First-principles data

With r2SCAN+SOC, we obtain for A15 triniobium aluminide (Pm-3n) (at 4.5 GPa) a density of states within about 0.2 eV of the Fermi level of 1.426 states/eV per atom.
Calculations on Na2PtS2 (Immm) (-0.8% uniaxial strain along [010]) with optPBE-vdW yield a calculated band gap of 0.67 eV.
In experiments on unstrained Bi2Te3 (tetradymite, R-3m), the electron mass is 0.58 m_e (density-of-states). Calculations on bismuth(III) telluride (P-3m1) (biaxially strained by -1% in the (0001) plane) with rev-vdW-DF2 yield a mean electron effective mass of 0.11 m_e.
Calculations on Y<sub>3</sub>Te<sub>2</sub>Se<sub>2</sub> (C2/m) with mBEEF yield a density of states within about 0.2 eV of the Fermi level of 0.284 states/eV per atom.
Calculations on Pd3Sn7 (Im-3m) with TM yield a formation energy of -0.38 eV/atom.
Calculations on Co<sub>8</sub>BC<sub>3</sub> (C2/m) (ferromagnetic configuration) with HSE12 yield a density of states within about 0.4 eV of the Fermi level of 0.125 states/eV per atom, a spin polarisation near the Fermi level of -3.17 % and a largest spin moment on one atom of 1.379 μB.
With HSE06 hybrid DFT, we obtain for CdHg<sub>3</sub>MgSe<sub>5</sub> (C222) an energy relative to the Imm2 order of 0.796 meV/atom.
With GGA-PBEsol, we obtain for W<sub>3</sub>Ti<sub>2</sub>Si<sub>2</sub>C<sub>7</sub> (R3m) (at 6 GPa) a volume of 11.8 Å³/atom.
Calculations on cerium sesquioxide (P-3m1) (biaxially strained by -4.5% in the (11-20) plane) with MS-PBEl yield a net magnetic moment of 0.40 μB/atom.
With r2SCAN+D3(BJ), we obtain for C<sub>20</sub>H<sub>20</sub>F<sub>6</sub>O<sub>4</sub>PS<sub>12</sub> (P-1) a density of states within about 0.4 eV of the Fermi level of 0.068 states/eV per atom.
Calculations on Ti3VO8 (Immm) with r2SCAN meta-GGA yield a calculated band gap of 0.27 eV.
With HSE06 hybrid DFT, we obtain for C14H18Br2At2N2 (P-1) (at 1.5 GPa) a calculated smallest direct gap of 3.448 eV.
Calculations on CdHg<sub>3</sub>Zn<sub>3</sub>Te<sub>7</sub> (R3m) (biaxially strained by +1.2% in the (0001) plane) with GGA-PBEsol yield a volume of 32.1 Å³/atom.
Calculations on CrCo<sub>7</sub> (P4/mmm) (biaxially strained by +1.5% in the (001) plane) with GGA-PBEsol (remark: doubtful) yield a net magnetic moment of 0.96 μB/atom.
Calculations on CdHgZn<sub>2</sub>S<sub>4</sub> (I-42m) with MACE-MPA-0 (machine-learned potential) yield a formation energy of -0.59 eV/atom.
When unstrained La2Sn2O7 (pyrochlore, Fd-3m) is measured, the band gap is 4.3 eV. With r2SCAN meta-GGA, we obtain for lanthanum stannate (Fd-3m) (shear strain of +2.25% between the [001] and [110] directions) a calculated smallest direct gap of 3.519 eV.
With GGA-PBEsol, we obtain for HfTiV<sub>2</sub>N<sub>4</sub> (Pmm2) a volume of 9.5 Å³/atom.
Calculations on Zr<sub>2</sub>WSi<sub>2</sub> (P4/mbm) (+2.4% (001) biaxial strain, out-of-plane dimension fixed) with r2SCAN meta-GGA yield a calculated band gap of 0.00 eV.
Calculations on Pb<sub>3</sub>Zn<sub>3</sub>Se<sub>4</sub>Te<sub>2</sub> (P3m1) with r2SCAN+D3(BJ) (remark: doubtful: it includes the strain energy of another functional's geometry) yield a formation energy of -0.49 eV/atom.
Calculations on Nb<sub>4</sub>CuTe<sub>8</sub> (F-43m) with PBEsol+DMFT yield a largest lasting moment of a d shell in the paramagnet of 0.291 μB, a largest instantaneous moment of a d shell of 1.783 μB and a mass enhancement of the quasiparticles of 1.173.
Calculations on cesium nickel trifluoride (Pm-3m) with r2SCAN meta-GGA yield a mean electron effective mass of 2.49 m_e.
Calculations on FeBiO4 (I41/a) (at 1.5 GPa) with HSE06 hybrid DFT (remark: doubtful: the run may have ended in a false, metastable or unconverged electronic or spin state) yield a volume of 11.9 Å³/atom.
With rev-vdW-DF2, we obtain for Au<sub>2</sub>CuPbSe<sub>4</sub> (I-42m) a density of states within about 0.2 eV of the Fermi level of 0.594 states/eV per atom.
Calculations on K<sub>3</sub>SeO<sub>4</sub>F (P-43m) (constrained to the K<sub>3</sub>TeO<sub>4</sub>F lattice) with HSEsol yield a calculated smallest direct gap of 5.897 eV.